DFT results

Zr4CN (Cmmm), -1% isotropic strain within the (010) plane by HSE06 hybrid DFT -> lowest optical phonon at the zone centre (negative if imaginary) 73.54 cm⁻¹